Computed values

orthorhombic perovskite barium zirconium sulfide, biaxially strained by +1.5% in the (010) plane | DFT-PBEsol | distance from barium to the furthest atom in its first coordination sphere 3.442 Å | (010) out-of-plane strain -0.933 %
ordered Sc0.5In0.5N (#12) | HSEsol (remark: doubtful: it includes the strain energy of another functional's geometry) | energy relative to the Cm ordering -5.155 meV atom⁻¹
ScPb2TaO6 (#25), +2% strain along the [001] axis, no transverse cell relaxation | MACE-MPA-0 (machine-learned potential) | E(ε) − E(0) 1.511 meV atom⁻¹ | axial stress under uniaxial loading (tensile positive) 1.579 GPa
Hf3S4Se2 (P-3m1), +1.5% biaxial strain in the (0001) plane | HSE06@PBE | computed band-gap energy 1.6 eV
ordered W0.5Mo0.5O3 (#35), relaxed from Cmm2 form 1 | DFT-PBEsol (remark: without LO-TO splitting) | top zone-centre optical mode 1016 cm⁻¹
GaAlPAs (R3m), +0.5% biaxial strain in the (11-20) plane | HSE06@PBE | computed min. direct gap 2.044 eV
CsBiF4 (#166) | DFT (LDA) | bulk modulus B 62 GPa
tantalum pentoxide (#65) | DFT-PBE (remark: without LO-TO splitting) | top zone-centre optical mode 833 cm⁻¹